adsorbed MoN(PF<sub>3</sub>)<sub>3</sub> on β-phase Mo<sub>2</sub>N(001) with a mixed Mo–N termination
functional: rev-vdW-DF2
remark: this method missed its lab check; the program warned about an electronic state
E<sub>form</sub> (ref. Mo(s), HF(g), PH<sub>3</sub>(g), NH<sub>3</sub>(g), H<sub>2</sub>(g)): -7.28 eV

CCHCHCC(C)O on Ir(211)
functional: rev-vdW-DF2
remark: this method missed its lab check
formation energy w.r.t. CH<sub>4</sub>(g) + H<sub>2</sub>O(g) + H<sub>2</sub>(g): 6.61 eV

N_O in amorphous Ga-Zn oxide (Ga:Zn = 1:2), at an O site originally bonded to Ga at 1.82 Å, Zn at 1.92 Å, Zn at 1.99 Å, Fermi level at the conduction band minimum, against ½N2 and ½O2
functional: HSE06 (relaxed in HSE06)
remark: a learned potential made the glass; not checked against measurements, and a related check on crystals missed; one site in one model
charged-state formation energy (q = +1): 6.32 eV
charged-state formation energy (q = 0): 4.45 eV
charged-state formation energy (q = -1): 3.61 eV

CHCHC on Rh(211)
functional: optB88-vdW//rev-vdW-DF2
remark: the same calculation in rev-vdW-DF2 missed its lab check
energy of formation from CH<sub>4</sub>(g) and H<sub>2</sub>(g): 2.50 eV

N<sub>2</sub> interstitial in melt-quenched amorphous InGaZnO<sub>4</sub> (quench rate: 270 K/ps), at a site beside a void where it rests at charge 0 as an N2 molecule, with N bonded to no metal, and N bonded to no metal, Fermi level at the conduction band minimum, against N2 gas
functional: HSE06 (relaxed in HSE06)
remark: a learned potential made the glass; not checked against measurements; without dispersion; one site in one model
charged-state formation energy (q = 0): 0.89 eV

cyclo[CCH(O)CHCHCHCH](ads) on Mo(111)
functional: optB88-vdW//rev-vdW-DF2
remark: the same calculation in rev-vdW-DF2 missed its lab check
formation energy w.r.t. H<sub>2</sub>O(g) + CH<sub>4</sub>(g) + H<sub>2</sub>(g): 4.61 eV

CHCHCHCHCCH on Al-terminated θ-CuAl<sub>2</sub>(001)
functional: optB88-vdW//rev-vdW-DF2
remark: the same calculation in rev-vdW-DF2 missed its lab check
energy of formation from CH<sub>4</sub>(g) and H<sub>2</sub>(g): 5.92 eV

adsorbed C atom on CoSi<sub>2</sub>(110) with mixed Co–Si termination
functional: RPBE//rev-vdW-DF2
remark: the same calculation in rev-vdW-DF2 missed its lab check
energy of formation from CH<sub>4</sub>(g) and H<sub>2</sub>(g): 2.46 eV

Ru(CO) on Ru(10-15)
functional: RPBE//rev-vdW-DF2
remark: the same calculation in rev-vdW-DF2 missed its lab check
E<sub>f</sub> (vs. Ru(s), CH<sub>4</sub>(g), H<sub>2</sub>O(g), H<sub>2</sub>(g)): 1.39 eV

vacant O site near the interface of SiO<sub>2</sub> on 4H-SiC (0001) and (000-1), 0.9 Å into the amorphous SiO2 from interface 1, the Si face, (0001), of 4H-SiC against SiO2, at a site bonded to 2 Si, Fermi level at the VBM of 4H-SiC, against O2 molecules
functional: DFT-HSE06
remark: one site in one model; not checked against measurements
ΔH<sub>f</sub> (q = +2): 4.81 eV
ΔH<sub>f</sub> (q = +1): 5.75 eV
ΔH<sub>f</sub> (q = 0): 5.51 eV

oxygen interstitial (O_i) in amorphous In-Ga oxide with In:Ga = 3:1, at a site where it rests at charge 0 as a peroxide ion, with O bonded to In at 2.18 Å, In at 2.20 Å, In at 2.37 Å, and O bonded to Ga at 2.14 Å, In at 2.19 Å, Fermi level at the conduction band minimum, against ½O2
functional: DD-PBE0
remark: a learned potential made the glass; not checked against measurements, and a related check on crystals missed; a single hole may be bound too weakly; one site in one model
charged-state formation energy (q = -1): 0.99 eV

Ta(CH3)3Cl adsorbed on Si-terminated TaSi2(10-12)
functional: RPBE//rev-vdW-DF2
remark: the same calculation in rev-vdW-DF2 missed its lab check; some starts fell apart, so it may be short-lived
E<sub>f</sub> (vs. Ta(s), CH<sub>4</sub>(g), HCl(g), H<sub>2</sub>(g)): 2.25 eV

CH<sub>2</sub>C(O)CHC(CH<sub>2</sub>)O* on NiSi(010) (Ni/Si termination, cell with b < a < c)
functional: r²SCAN+rVV10//rev-vdW-DF2
remark: the same calculation in rev-vdW-DF2 missed its lab check
formation energy w.r.t. CH<sub>4</sub>(g) + H<sub>2</sub>O(g) + H<sub>2</sub>(g): 3.76 eV

nitrogen-on-oxygen substitutional defect in amorphous indium-gallium-zinc oxide (In:Ga:Zn molar ratio of 2:3:1), at an O site originally bonded to Ga at 1.81 Å, Ga at 1.87 Å, In at 2.25 Å, Fermi level at the conduction band minimum, against ½N2 and ½O2
functional: DFT-HSE06
remark: a learned potential made the glass; not checked against measurements, and a related check on crystals missed; a single hole may be bound too weakly; one site in one model
charged-state formation energy (q = 0): 4.71 eV

O interstitial in 1:1:4 (In:Ga:Zn) amorphous In-Ga-Zn oxide, at a site where it rests at charge 0 as a peroxide ion, with O bonded to Zn at 2.02 Å, Zn at 2.06 Å, In at 2.62 Å, and O bonded to Zn at 2.03 Å, Zn at 2.05 Å, Zn at 2.10 Å, Fermi level at the conduction band minimum, against ½O2
functional: DFT-HSE06
remark: a learned potential made the glass; not checked against measurements, and a related check on crystals missed; a single hole may be bound too weakly; one site in one model
charged-state formation energy (q = -1): 0.28 eV

CH<sub>3</sub>C(N)NCH(CH)CH<sub>2</sub> on the mixed aluminum/cobalt-terminated CoAl (110) surface
functional: r²SCAN+rVV10//rev-vdW-DF2
remark: the same calculation in rev-vdW-DF2 missed its lab check; the slab's lower magnetic state isn't used
formation energy w.r.t. CH<sub>4</sub>(g) + NH<sub>3</sub>(g) + H<sub>2</sub>(g): 5.17 eV